Calculated properties

formula, system, functional, remark, transition-state energy above the adsorbed reactants [eV], energy of the transition state with respect to the infinitely separated reactants [eV], reverse barrier height measured from the adsorbed product state [eV]
α-cristobalite SiO2(101) at a hydroxyl coverage of 4.9 nm⁻² (one OH per silanol Si), "reaction O-SiH2(NEt2)* + NH3 → O-SiH(NH2)(NEt2)* + H2 (co-reactant's ligand exchange; following O-H* + SiH2(NEt2)2 → O-SiH2(NEt2)* + HNEt2; the grafted Si is bonded to one O of the surface), simulation cell of area 1.63 nm²", HSE06-D3(BJ)//r²SCAN+rVV10 with a ωB97M-V cluster correction, r2SCAN+rVV10 missed its lab check on barriers; a higher saddle may lie on the way, 1.55, 0.85, 1.62